DFT results

Formula  System  Method  Remark  Log10 of the net rate per site in s⁻¹, ignoring competing reactions (150 °C)  Log10 of the net rate per site in s⁻¹, ignoring competing reactions (250 °C)  Log10 of the net rate per site in s⁻¹, ignoring competing reactions (350 °C)
methylated a-SiO₂ representing SiOCH, with surface densities of 2.8 nm⁻² for Si-CH₃ and 1.4 nm⁻² for OH  reaction Ru(dmbd)(CO)3 → Ru(dmbd)(CO)2* + CO (Ru(dmbd)(CO)3 = tricarbonyl(2,3-dimethylbutadiene)ruthenium) at a full inhibitor layer of acetic acid (bound by AcOH + OH* → C2H3O2* + H2O; 0.7 per nm²), 1.45 nm² supercell, gas pressure 10 Pa  transition-state theory on rev-vdW-DF2//r2SCAN+rVV10  not checked against measurements; an unconfirmed saddle; one patch of a glass that a learned potential made; the slab may have a lower form; with estimated vibrations  -16.0  -13.2  -11.4